[r²SCAN] FeTi₂S₄ (C2/m): computed energy band gap = 0.00 eV